DFT results

* ThP (space group Fm-3m): PBEsol with spin–orbit coupling plasma energy 5.6 eV, root mean square Fermi speed 0.65 ×10⁶ m/s, states of both spins at Fermi level 0.69 per eV per atom, electron phonon coupling lambda 0.32, transport electron phonon coupling 0.37, phonon energy below which half of the transport coupling lies 13 meV
* CaTeF6 (space group Fm-3m): DFT (r2SCAN) (remark: has imaginary modes) highest polar longitudinal frequency 528 cm-1